When trigonal Ni$_2$In$_3$(0001) (space group P$\bar{3}$m1) (15.9 Å slab) is calculated with PBEsol, the average nearest-neighbor distance is 2.623 Å, the slab thickness between the outermost nuclei is 14.29 Å and the shortest interatomic contact is 2.603 Å.